## orthorhombic Zr2Co3Si4 (1 1 0) surface in Cmce, 4.8 Å thin film
r²SCAN results
average nearest-neighbor distance: 2.326 Å
vertical distance between the film's topmost and bottommost nuclei: 3.963 Å
minimum distance between any two atoms: 2.182 Å

## tetragonal TiCo2Al3 (1 1 0) surface in P4/mmm, 7.9 Å thin film
r²SCAN results
average nearest-neighbor distance: 2.474 Å
vertical distance between the film's topmost and bottommost nuclei: 6.077 Å
minimum distance between any two atoms: 2.408 Å

## monoclinic Mo2Rh2Pt5 (1 0 0) surface in C2/m, 8.2 Å thin film
r²SCAN results
average nearest-neighbor distance: 2.640 Å
vertical distance between the film's topmost and bottommost nuclei: 6.708 Å
minimum distance between any two atoms: 2.575 Å

## tetragonal HgGeSb2 (1 1 0) surface in I-42d, 4.5 Å thin film
r²SCAN results
average nearest-neighbor distance: 2.605 Å
vertical distance between the film's topmost and bottommost nuclei: 3.531 Å
minimum distance between any two atoms: 2.535 Å

## hexagonal Ti3ZnN (10-10) surface in P63/mmc, 9.8 Å thin film
r²SCAN results
average nearest-neighbor distance: 2.195 Å
vertical distance between the film's topmost and bottommost nuclei: 8.181 Å
minimum distance between any two atoms: 2.031 Å

## monoclinic Nb5C2 (1 1 0) surface in C2/c, 10.0 Å thin film
r²SCAN results
average nearest-neighbor distance: 2.137 Å
vertical distance between the film's topmost and bottommost nuclei: 9.036 Å
minimum distance between any two atoms: 2.058 Å

## V3Ru4Ni in I4/mmm, (100) surface, 4.2 Å film
r²SCAN results
average nearest-neighbor distance: 2.400 Å
vertical distance between the film's topmost and bottommost nuclei: 2.365 Å
minimum distance between any two atoms: 2.366 Å

## orthorhombic PtCu (1 1 0) surface in Pmc21, 11.4 Å thin film
r²SCAN results
average nearest-neighbor distance: 2.562 Å
vertical distance between the film's topmost and bottommost nuclei: 10.04 Å
minimum distance between any two atoms: 2.472 Å

## tetragonal LaCoNiAs2 (1 0 0) surface in I-4m2, 8.1 Å thin film
PBEsol results
average nearest-neighbor distance: 2.414 Å
vertical distance between the film's topmost and bottommost nuclei: 6.625 Å
minimum distance between any two atoms: 2.238 Å

## tetragonal CoAuSn4 (1 0 1) surface in P4/mmm, 11.1 Å thin film
r²SCAN results
average nearest-neighbor distance: 2.678 Å
vertical distance between the film's topmost and bottommost nuclei: 9.420 Å
minimum distance between any two atoms: 2.555 Å

## SrBiO3, film, in (11-20) orientation,, ~12 Å thick, indexed on the ordered crystal's axes, outermost O replaced by S
PBEsol results
average nearest-neighbor distance: 2.222 Å
thickness t measured between outermost atomic centres: 12.39 Å
nearest-neighbor distance between a substituted site and the rest of the film: 2.423 Å

## hexagonal YbCd2 (10-10) surface in P63/mmc, 5.1 Å thin film
r²SCAN results
average nearest-neighbor distance: 3.061 Å
vertical distance between the film's topmost and bottommost nuclei: 4.027 Å
minimum distance between any two atoms: 2.849 Å

## trigonal PdAg5Sn2 (11-20) surface in P3m1, 4.6 Å thin film
PBEsol results
average nearest-neighbor distance: 2.720 Å
vertical distance between the film's topmost and bottommost nuclei: 3.636 Å
minimum distance between any two atoms: 2.620 Å

## rhombohedral AgInSe2 (11-20) surface in R-3m, 9.9 Å thin film
r²SCAN results
average nearest-neighbor distance: 2.659 Å
vertical distance between the film's topmost and bottommost nuclei: 8.122 Å
minimum distance between any two atoms: 2.606 Å

## orthorhombic CsPb2Cl5 (1 0 0) surface in Immm, 4.3 Å thin film
r²SCAN results
average nearest-neighbor distance: 2.805 Å
vertical distance between the film's topmost and bottommost nuclei: 3.008 Å
minimum distance between any two atoms: 2.699 Å

## tetragonal LaNi4Zn2 (1 0 1) surface in I4/mmm, 11.7 Å thin film
r²SCAN results
average nearest-neighbor distance: 2.454 Å
vertical distance between the film's topmost and bottommost nuclei: 9.841 Å
minimum distance between any two atoms: 2.334 Å

## monoclinic Mg5In2Sn2 (0 0 1) surface in C2/m, 12.4 Å thin film
r²SCAN results
average nearest-neighbor distance: 3.046 Å
vertical distance between the film's topmost and bottommost nuclei: 10.83 Å
minimum distance between any two atoms: 2.986 Å

## D03 Fe3Ge (1 1 0) surface, 4.0 Å thin film
PBEsol results
average nearest-neighbor distance: 2.418 Å
vertical distance between the film's topmost and bottommost nuclei: 2.573 Å
minimum distance between any two atoms: 2.400 Å

## InP in P42/mnm, (100) surface, 17.9 Å film
HSE06 results
average nearest-neighbor distance: 2.519 Å
vertical distance between the film's topmost and bottommost nuclei: 15.79 Å
minimum distance between any two atoms: 2.457 Å

## BaPtBi3 in Pmn21, (010) surface, 6.5 Å film
r²SCAN results
average nearest-neighbor distance: 2.915 Å
vertical distance between the film's topmost and bottommost nuclei: 4.751 Å
minimum distance between any two atoms: 2.767 Å

## tetragonal RuNiCuAl2 (1 1 0) surface in I4mm, 6.3 Å thin film
r²SCAN results
average nearest-neighbor distance: 2.465 Å
vertical distance between the film's topmost and bottommost nuclei: 4.261 Å
minimum distance between any two atoms: 2.371 Å

## trigonal Pt2NiCu9 (0001) surface in P-3m1, 12.5 Å thin film
r²SCAN results
average nearest-neighbor distance: 2.528 Å
vertical distance between the film's topmost and bottommost nuclei: 10.43 Å
minimum distance between any two atoms: 2.516 Å

## WMo3Se4Te4 in Cm, sheet, 3 layers
HSE06+D3 results
average nearest-neighbor distance: 2.576 Å
thickness t measured between outermost atomic centres: 17.07 Å
mean interlayer d-spacing: 6.802 Å

## tetragonal Tl2ZnF4 (1 0 0) surface in I4/mmm, 10.3 Å thin film
HSE06 results
average nearest-neighbor distance: 2.216 Å
vertical distance between the film's topmost and bottommost nuclei: 8.253 Å
minimum distance between any two atoms: 1.918 Å

## LaSc5Zn4 in P4/mmm, (110) surface, 7.0 Å film
r²SCAN results
average nearest-neighbor distance: 2.898 Å
vertical distance between the film's topmost and bottommost nuclei: 5.129 Å
minimum distance between any two atoms: 2.762 Å

## monoclinic MgFeF4 (0 0 1) surface in C2/c, 3.6 Å thin film
r²SCAN results
average nearest-neighbor distance: 1.945 Å
vertical distance between the film's topmost and bottommost nuclei: 2.470 Å
minimum distance between any two atoms: 1.916 Å

## rhombohedral Pd2CuSn4 (10-11) surface in R-3m, 11.0 Å thin film
r²SCAN results
average nearest-neighbor distance: 2.655 Å
vertical distance between the film's topmost and bottommost nuclei: 9.378 Å
minimum distance between any two atoms: 2.606 Å

## orthorhombic ordered InSe0.5S0.5 in Pmn21, nanosheet, 2-layer slab
HSE06+D3 results
average nearest-neighbor distance: 2.550 Å
thickness t measured between outermost atomic centres: 13.90 Å
mean interlayer d-spacing: 8.502 Å

## rhombohedral ordered Hf0.25Zr0.25Ti0.5N (11-20) surface in R-3m, 7.8 Å thin film
r²SCAN results
average nearest-neighbor distance: 2.058 Å
vertical distance between the film's topmost and bottommost nuclei: 6.336 Å
minimum distance between any two atoms: 1.966 Å

## LiNbOsSn in F-43m, (110) surface, 8.9 Å film
r²SCAN results
average nearest-neighbor distance: 2.637 Å
vertical distance between the film's topmost and bottommost nuclei: 8.457 Å
minimum distance between any two atoms: 2.575 Å

## cubic PdGa (0 0 1) surface in P213, 7.3 Å thin film
r²SCAN results
average nearest-neighbor distance: 2.538 Å
vertical distance between the film's topmost and bottommost nuclei: 5.558 Å
minimum distance between any two atoms: 2.515 Å

## Ca4Al2N in I41/amd, (110) surface, 6.8 Å film
r²SCAN results
average nearest-neighbor distance: 2.371 Å
vertical distance between the film's topmost and bottommost nuclei: 6.017 Å
minimum distance between any two atoms: 2.208 Å